Crystal  Space group  Case  Theory  Remark  Result
TiMoSeTe3  P-1  -  r2SCAN+rVV10  -  lattice parameter a 3.559 Å; lattice parameter b 6.250 Å; length of lattice vector c 13.53 Å
monoclinic ordered ZrS0.5Se0.5Te  #6  ultrathin sheet, 4 ML  rVV10  doubtful  work function 4.97 eV
tetragonal strontium ruthenium iron germanide SrRuFeGe2  #119  -  r²SCAN  -  near-Fermi-level density of states (DOS, window half-width ≈ 0.4 eV) 0.458 states/eV per atom; electron spin polarization in an energy window around E_F -15.00 %; largest local magnetic moment (spin contribution) 2.658 Bohr magnetons
orthorhombic intermetallic TiIn2(010) surface  #65  13.1 Å slab  BEEF-vdW  doubtful: it includes the strain energy of another functional's geometry  surface energy per unit area 0.89 J m-2
francium chromium selenide FrCrSe2  -  thin film exposing the (11-20) face, ≈8-Å-thick layer with the outermost Fr substituted by Na, indices in the ordered crystal's lattice basis  r²SCAN  -  electron affinity 3.75 eV
tetragonal calcium iridium aluminum silicide CaIrAl4Si2  #123  Ni_Si defect, 1 in every 8 substituted  r²SCAN  -  lattice parameter a 4.134 Å; length of lattice vector c 8.307 Å; average distance from the dopant site to its 5 nearest neighbors 2.397 Å; volume change per atom -1.129 %
M'-gadolinium tantalate  -  Re_Ta defect, 1 in every 4 substituted  GGA-PBEsol  -  lattice parameter a 5.132 Å; lattice parameter b 5.475 Å; length of lattice vector c 5.321 Å; average distance from the dopant site to its 6 nearest neighbors 1.989 Å; volume change per atom -0.473 %
orthorhombic intermetallic Nb5Mo(010) surface  #65  6.8 Å slab  SG4  -  surface energy per unit area 2.52 J m-2
orthorhombic gold silver germanide Au6Ag2Ge(110) surface  #65  13.8 Å slab  DFT-LDA  -  work function 5.21 eV
La5Rh2In  Fmmm  -  HSE  -  near-Fermi-level density of states (DOS, window half-width ≈ 0.4 eV) 0.873 states/eV per atom
orthorhombic intermetallic Sr3Pd3GaSn2  #38  -  HSE  doubtful  near-Fermi-level density of states (DOS, window half-width ≈ 0.4 eV) 0.336 states/eV per atom; SrPdGa–SrPdSn mixing energy (P-62m endmembers as reference) -0.452 meV per atom
triclinic intermetallic V2Ni13  #2  -  PET-OMat-S (machine-learned potential)  -  lowest zone-center optical phonon frequency (negative if imaginary) 118.9 cm-1
CaRu2SO5  Cm  -  r²SCAN  -  theoretical energy gap 0.00 eV
rhombohedral intermetallic Sc4RhAu2Ag(10-10) surface  #166  6.8 Å slab  N12  -  near-Fermi-level density of states (DOS, window half-width ≈ 0.2 eV) 0.902 states/eV per atom
orthorhombic strontium bismuth arsenide Sr5BiAs2  #69  Zn_As defect, 1 in every 8 substituted  HSE  -  substitutional energy 3.45 eV
tetragonal intermetallic Ba4Rh2Ag  #122  Pt_Ag defect, 1 in every 4 substituted  SevenNet-0 (machine-learned potential)  -  substitutional energy -0.73 eV
tetragonal intermetallic Ti4Cu3Al  #99  V_Cu^{0} defect (site 3 of 3), 32-atom simulation cell, with respect to the elemental phases  GGA-PBEsol  -  defect formation enthalpy ΔH_f 1.22 eV
monoclinic ordered Sc2As0.5Sb0.5Bi  #10  Te_Sb defect, 1 in every 4 substituted  r²SCAN  -  near-Fermi-level density of states (DOS, window half-width ≈ 0.4 eV) 0.232 states/eV per atom
rhombohedral intermetallic ScZr3Ru4(10-10) surface  #166  5.3 Å slab  GGA-PBEsol  -  surface energy per unit area 2.48 J m-2
Zr4GaPN2  P-6m2  (11-20) surface, 6.6 Å film  DFT-LDA  doubtful: it includes the strain energy of another functional's geometry  surface energy per unit area 2.11 J m-2
monoclinic barium calcium molybdenum oxide Ba2CaMoO6  #12  -  GGA-PBEsol  -  lattice parameter a 10.18 Å; lattice parameter b 5.875 Å; length of lattice vector c 5.928 Å
Zr3Pt2PdZn3  P-62m  (10-10) surface, 6.2 Å film  MACE-MPA-0 (machine-learned potential)  -  surface energy per unit area 1.82 J m-2
BiBO3  P21/c  (100) surface, 12.4 Å film  HSE  -  surface energy per unit area 0.19 J m-2
trigonal WNbSe3Te  #156  V_Te^{0} defect (site 2 of 2), 48-site supercell  r²SCAN  doubtful: the cells may differ in a second way, such as a distortion that only some of them made, so their differences needn't come from the stated change  near-Fermi-level density of states (DOS, window half-width ≈ 0.4 eV) 0.410 states/eV per atom
RhPdZnAl  P4mm  (110) surface, 6.4 Å film  BEEF-vdW  doubtful: it includes the strain energy of another functional's geometry  surface energy per unit area 1.49 J m-2
tetragonal strontium hafnate  -  Ru_Hf defect, 1 in every 6 substituted  r²SCAN  -  lattice parameter a 5.708 Å; length of lattice vector c 8.231 Å; average distance from the dopant site to its 6 nearest neighbors 1.999 Å; volume change per atom -1.958 %
PtPd6Ag2  C2/m  -  PET-MAD-S 1.6 (machine-learned potential)  -  VRH shear modulus G 46.45 GPa; Young's modulus (Voigt–Reuss–Hill average) 126.7 GPa; VRH Poisson's ratio 0.363; longitudinal sound speed in the polycrystalline material 4.159 km/s; transverse elastic wave velocity in the polycrystal 1.926 km/s; elastic-constant Debye temperature T_D 259.3 K
cubic BaSi2 (barium disilicide)  #212  Sr_Ba defect, 1 in every 8 substituted  SCAN  doubtful: it includes the strain energy of another functional's geometry  substitutional energy 0.05 eV
orthorhombic TlAg2AsS4(001) surface  #23  12.1 Å slab  HSE  doubtful  surface energy per unit area 0.13 J m-2
cubic intermetallic Mn3Pt(311) surface  #221  5.4 Å slab  HSEsol  doubtful  work function 3.96 eV
trigonal intermetallic Zr6PdSn2  #157  V_Sn^{0} defect, 27-site supercell  r²SCAN  -  mean outward displacement of first-shell atoms from the defect site -0.056 Å; largest displacement of a host atom 0.119 Å
tetragonal lanthanum rhodium zinc phosphide La2Rh3ZnP4  #115  V_Rh^{0} defect (5-fold site), 30-atom simulation cell, with respect to the elemental phases  GGA-PBEsol  -  defect formation enthalpy ΔH_f 2.27 eV